180° DW on (10-10) in wurtzite-type BeO, the zigzag inversion boundary IDB* by DFT-PBEsol (remark: not checked against measurements) => domain wall formation energy (DWE) 222.7 mJ/m², Peierls energy barrier for one-step translation of the whole domain wall 485.9 mJ/m², ΔP across the domain wall 247.4 μC/cm²
180° DW on (21-30) in wurtzite-type LiI, an IDB* with a kink every 2½ cells, whose step moves those kinks, at -3% biaxial strain across the polar axis by r2SCAN+rVV10 (remark: not checked against measurements) => domain wall formation energy (DWE) 42.5 mJ/m², Peierls energy barrier for one-step translation of the whole domain wall 29.1 mJ/m², activationless field for motion of the whole domain wall at 0 K 20 MV/cm, ΔP across the domain wall 49.9 μC/cm²
the 180° domain wall on (010) in polar orthorhombic (Pca21) ZrO2, with the tetragonal pattern reversed and the polar layers shifted by half a cell, strained across the polar axis by 0% along a and -3% along b by DFT-r2SCAN (remark: not checked against measurements) => domain wall formation energy (DWE) 285.9 mJ/m², wall-migration barrier for the entire wall advancing one step, each O staying in its own cation tetrahedron 423.0 mJ/m², change in polarization across the wall, with oxygen staying in its cation tetrahedron 116.6 μC/cm²
the 180° domain wall on (010) in polar orthorhombic (Pca21) HfO2, with the tetragonal pattern kept and the polar layers in register by HSE06 on r2SCAN+rVV10 geometries (remark: not checked against measurements) => domain wall formation energy (DWE) 365.2 mJ/m², barrier for the whole domain wall to move one step, with oxygen crossing the cation plane 557.6 mJ/m²
the 180° domain wall on (10-10) in wurtzite Al0.833Mg0.083Ti0.083N, the zigzag inversion boundary IDB*, one random arrangement of 216 sites by PBEsol on r2SCAN+rVV10 geometries (remark: not checked against measurements) => domain wall formation energy (DWE) 220 mJ/m²
180° DW on (10-10) in wurtzite-type InN, the zigzag inversion boundary IDB*, at -2% biaxial strain across the polar axis by HSE06 on r2SCAN+rVV10 geometries (remark: not checked against measurements) => domain wall formation energy (DWE) 223.5 mJ/m², Peierls energy barrier for one-step translation of the whole domain wall 458.9 mJ/m²
the 180° domain wall on (10-10) in wurtzite GaN, the zigzag inversion boundary IDB* by HSE06 on r2SCAN+rVV10 geometries (remark: not checked against measurements) => domain wall formation energy (DWE) 310.8 mJ/m², Peierls energy barrier for one-step translation of the whole domain wall 552.0 mJ/m²
180° DW on (110) in o-Hf0.5Zr0.5O2 (Pca21), with the tetragonal pattern reversed and the polar layers in register, cations ordered in planes that alternate along c by LDA on r2SCAN+rVV10 geometries (remark: not checked against measurements) => domain wall formation energy (DWE) 158.2 mJ/m², barrier for the whole domain wall to move one step, with oxygen crossing the cation plane 50.6 mJ/m²
the 180° domain wall on (10-10) in wurtzite Al0.750Y0.250N, the zigzag inversion boundary IDB*, one random arrangement of 216 sites by r2SCAN on r2SCAN+rVV10 geometries (remark: not checked against measurements) => domain wall formation energy (DWE) 106 mJ/m², average activation energy per unit wall area for moving a flat domain wall by one step 412 mJ/m²
the 180° domain wall on (11-20) in wurtzite ZnO, the armchair inversion boundary, at -4% biaxial strain across the polar axis by DFT-r2SCAN (remark: not checked against measurements) => domain wall formation energy (DWE) 248.6 mJ/m², Peierls energy barrier for one-step translation of the whole domain wall 218.9 mJ/m², ΔP across the domain wall 205.4 μC/cm²
180° domain wall lying on (10-10) in R3c LiNbO3, the X wall, at +3% biaxial strain across the polar axis by r2SCAN+rVV10 (remark: not checked against measurements; the cell's two walls differ) => domain wall formation energy (DWE) 182 mJ/m², Peierls energy barrier for one-step translation of the whole domain wall 18.0 mJ/m²
the 180° domain wall on (10-10) in wurtzite MgS, the zigzag inversion boundary IDB*, at -3% biaxial strain across the polar axis by HSE06 on r2SCAN+rVV10 geometries (remark: not checked against measurements) => domain wall formation energy (DWE) 95.6 mJ/m², Peierls energy barrier for one-step translation of the whole domain wall 259.6 mJ/m²
the 180° domain wall on (11-20) in wurtzite Al0.917In0.083N, the armchair inversion boundary, one random arrangement of 240 sites by PBEsol on r2SCAN+rVV10 geometries (remark: not checked against measurements) => domain wall formation energy (DWE) 285 mJ/m², average activation energy per unit wall area for moving a flat domain wall by one step 288 mJ/m²
90° ferroelectric domain wall lying in the (101) plane of Pca2_1 Zr0.75Hf0.25O2 in the head-to-tail configuration, a twin that exchanges a and c, by the operation (c,-b,a), cations ordered with one Hf in each 12-atom cell by DFT-PBEsol (remark: not checked against measurements) => domain wall formation energy (DWE) 553.7 mJ/m², wall-migration barrier for the entire wall advancing one step, each O staying in its own cation tetrahedron 56.2 mJ/m², change in polarization across the wall, with oxygen staying in its cation tetrahedron 75.6 μC/cm²
the 180° domain wall on (21-30) in wurtzite ZnSe, an IDB* with a kink every 2½ cells, whose step moves those kinks, at -3% biaxial strain across the polar axis by r2SCAN+rVV10 (remark: not checked against measurements) => domain wall formation energy (DWE) 218.1 mJ/m², Peierls energy barrier for one-step translation of the whole domain wall 98.3 mJ/m², activationless field for motion of the whole domain wall at 0 K 27 MV/cm, ΔP across the domain wall 126.1 μC/cm²
the 180° domain wall on (21-30) in wurtzite AlP, an IDB* with a kink every 2½ cells, whose step moves those kinks by r2SCAN+rVV10 (remark: not checked against measurements) => domain wall formation energy (DWE) 244.6 mJ/m², Peierls energy barrier for one-step translation of the whole domain wall 164.7 mJ/m², activationless field for motion of the whole domain wall at 0 K 32 MV/cm, ΔP across the domain wall 184.6 μC/cm²
the 180° domain wall on (10-10) in R3c LiTaO3, the X wall, at -1% biaxial strain across the polar axis by DFT-r2SCAN (remark: not checked against measurements) => domain wall formation energy (DWE) 99 mJ/m², Peierls energy barrier for one-step translation of the whole domain wall 16.7 mJ/m², ΔP across the domain wall 126.3 μC/cm²
the 180° domain wall on (10-10) in wurtzite CuI, the zigzag inversion boundary IDB*, at +3% biaxial strain across the polar axis by r2SCAN+rVV10 (remark: not checked against measurements) => domain wall formation energy (DWE) 34.6 mJ/m², Peierls energy barrier for one-step translation of the whole domain wall 106.6 mJ/m², ΔP across the domain wall 49.4 μC/cm²
180° DW on (10-10) in wurtzite-type Al0.833Y0.167N, the zigzag inversion boundary IDB*, one random arrangement of 216 sites by r2SCAN on r2SCAN+rVV10 geometries (remark: not checked against measurements) => domain wall formation energy (DWE) 177 mJ/m², average activation energy per unit wall area for moving a flat domain wall by one step 490 mJ/m²
the 180° domain wall on (10-10) in wurtzite AlN, the zigzag inversion boundary IDB*, at -1% biaxial strain across the polar axis by DFT-r2SCAN (remark: not checked against measurements) => domain wall formation energy (DWE) 256 mJ/m², Peierls energy barrier for one-step translation of the whole domain wall 593.4 mJ/m², ΔP across the domain wall 278.8 μC/cm²
the 180° domain wall on (10-10) in wurtzite Al0.833Zn0.083Hf0.083N, the zigzag inversion boundary IDB*, one random arrangement of 216 sites by PBEsol on r2SCAN+rVV10 geometries (remark: not checked against measurements) => domain wall formation energy (DWE) 207 mJ/m², average activation energy per unit wall area for moving a flat domain wall by one step 334 mJ/m²
180° DW on (010) in o-Zr0.964Si0.036O2 (Pca21), with the tetragonal pattern reversed and the polar layers in register, which is locally Pbca, one random arrangement of 168 sites by r2SCAN on r2SCAN+rVV10 geometries (remark: not checked against measurements; a lower form on the path isn't counted) => domain wall formation energy (DWE) 24 mJ/m²
the 180° domain wall on (10-10) in wurtzite Ga0.750Sc0.250N, the zigzag inversion boundary IDB*, one random arrangement of 216 sites by PBEsol on r2SCAN+rVV10 geometries (remark: not checked against measurements) => domain wall formation energy (DWE) 207 mJ/m²
180° DW on (10-10) in wurtzite-type Ga0.667Y0.333N, the zigzag inversion boundary IDB*, one random arrangement of 216 sites by LDA on r2SCAN+rVV10 geometries (remark: not checked against measurements) => domain wall formation energy (DWE) 169 mJ/m², average activation energy per unit wall area for moving a flat domain wall by one step 312 mJ/m²
180° DW on (11-20) in wurtzite-type Al0.750Y0.250N, the armchair inversion boundary, one random arrangement of 240 sites by r2SCAN on r2SCAN+rVV10 geometries (remark: not checked against measurements) => domain wall formation energy (DWE) 227 mJ/m²
180° DW on (31-40) in wurtzite-type ZnS, an IDB* with a kink every 3½ cells, whose step moves those kinks, at +2% biaxial strain across the polar axis by LDA on r2SCAN+rVV10 geometries (remark: not checked against measurements) => domain wall formation energy (DWE) 168.5 mJ/m², Peierls energy barrier for one-step translation of the whole domain wall 62.7 mJ/m²
180° DW on (10-10) in wurtzite-type Al0.667Sc0.167Ga0.167N, the zigzag inversion boundary IDB*, one random arrangement of 216 sites by r2SCAN+rVV10 (remark: not checked against measurements) => domain wall formation energy (DWE) 216 mJ/m², average activation energy per unit wall area for moving a flat domain wall by one step 454 mJ/m²
180° DW on (10-10) in wurtzite-type Al0.417Ga0.583N, the zigzag inversion boundary IDB*, one random arrangement of 216 sites by r2SCAN on r2SCAN+rVV10 geometries (remark: not checked against measurements) => domain wall formation energy (DWE) 304 mJ/m², average activation energy per unit wall area for moving a flat domain wall by one step 563 mJ/m²
180° DW on (11-20) in wurtzite-type Al0.167Ga0.833N, the armchair inversion boundary, one random arrangement of 240 sites by HSE06 on r2SCAN+rVV10 geometries (remark: not checked against measurements) => domain wall formation energy (DWE) 363 mJ/m², average activation energy per unit wall area for moving a flat domain wall by one step 336 mJ/m²
180° DW on (31-40) in wurtzite-type MgTe, an IDB* with a kink every 3½ cells, whose step moves those kinks, at -3% biaxial strain across the polar axis by HSE06 on r2SCAN+rVV10 geometries (remark: not checked against measurements) => domain wall formation energy (DWE) 90.2 mJ/m², Peierls energy barrier for one-step translation of the whole domain wall 49.6 mJ/m²
the 180° domain wall on (11-20) in wurtzite Al0.667Sc0.333N, the armchair inversion boundary, one random arrangement of 240 sites by PBEsol on r2SCAN+rVV10 geometries (remark: not checked against measurements) => domain wall formation energy (DWE) 205 mJ/m², average activation energy per unit wall area for moving a flat domain wall by one step 141 mJ/m²